crystal & system & method & remark & mean tilt of the tails from the surface normal [degrees] \\
\hline
adsorbate-free monoclinic HfO2(001) surface & ordered monolayer of the carboxylic acid C13H10O2 (R-COOH → RCOO* + H*, R = biphenyl-4-yl, H* on a surface anion), surface density 3.79 molecules per nm², 2 in each cell & rev-vdW-DF2 & this kind of calculation missed its lab check; such tilts were far too large; includes a rearrangement of the surface & 23 \\
unmodified RuAl (110) surface & ordered monolayer of the carboxylic acid C12H24O2 (R-COOH → RCOO* + ½ H2, R = undecyl), surface density 5.32 molecules per nm², 2 in each cell & rev-vdW-DF2 & this kind of calculation missed its lab check; r2SCAN+rVV10's magnetism here may be an artefact; such tilts were far too large & 28 \\
unmodified GaN (10-10) surface & ordered monolayer of the alcohol C18H38O (R-OH → RO* + H*, R = octadecyl, H* on a surface anion), surface density 4.06 molecules per nm², 2 in each cell & rev-vdW-DF2 & this kind of calculation missed its lab check; such tilts were far too large & 46 \\
unmodified AlN (10-10) surface & ordered monolayer of the carboxylic acid C7H6O2 (R-COOH → RCOO* + H*, R = phenyl, H* on a surface anion), surface density 2.59 molecules per nm², 2 in each cell & rev-vdW-DF2 & this kind of calculation missed its lab check; such tilts were far too large & 45 \\
bare CoSi2(111), ending in a Si-Co-Si trilayer & ordered monolayer of the thiol C6H6S (R-SH → RS* + ½ H2, R = phenyl), surface density 4.1 molecules per nm², 2 in each cell & rev-vdW-DF2 & this kind of calculation missed its lab check; such tilts were far too large & 36 \\
bare rutile SnO2(110) & ordered monolayer of the carboxylic acid C12H24O3 (R-COOH → RCOO* + H*, R = 11-hydroxyundecyl, H* on a surface anion), 4.66 molecules per nm², 2 per cell & rev-vdW-DF2 & this kind of calculation missed its lab check; sensitive to the slab's thickness; such tilts were far too large; not every molecule is bonded to the surface; protons moved, so the layer isn't quite the equation's product & 39 \\
clean wurtzite ZnO(10-10) slab & ordered monolayer of the sulfonic acid C18H38O3S (R-SO3H → RSO3* + H*, R = octadecyl, H* on a surface anion), surface density 3.98 molecules per nm², 2 in each cell & rev-vdW-DF2 & this kind of calculation missed its lab check; such tilts were far too large & 44.5 \\
pristine (111) facet of Ni & ordered monolayer of the thiol C11H24OS (R-SH → RS* + ½ H2, R = 11-hydroxyundecyl), surface density 5.5 molecules per nm², 2 in each cell & rev-vdW-DF2 & this kind of calculation missed its lab check; such tilts were far too large & 22.5 \\